First-principles data

Q: What does r2SCAN+rVV10 give for a free-standing (1̄11) slab of monoclinic (P21/c) Hf₀.₅Zr₀.₅O₂ with 5 cation layers (alternating Hf/Zr planes, under -1.5% in-plane biaxial strain, no adsorbates) (remark: not checked against measurements; the k-mesh can miss a band edge)?
A: The ionisation energy on the higher-vacuum-level side is 6.96 eV, the surface ionization potential on the side where the vacuum level lies lower is 6.92 eV, the χ (face with higher E_vac) is 2.95 eV, the electron affinity (EA) on the lower-vacuum-level side is 2.92 eV and the theoretical energy gap (counting any surface states) is 4.00 eV.

Q: What does HSE06 on r2SCAN+rVV10 geometries give for a Pca2_1 HfO₂ (101) slab in vacuum (8 cation layers) (polar axis [001], O → N on the + face and O → F on the − face, 1 each per 36 Å²) (remark: this method missed its lab check; the k-mesh can miss a band edge)?
A: The ionisation potential from the bulk valence band maximum at the positively polarised face is 7.59 eV and the ionisation energy I from bulk E_v at the surface with negative bound charge is 8.31 eV.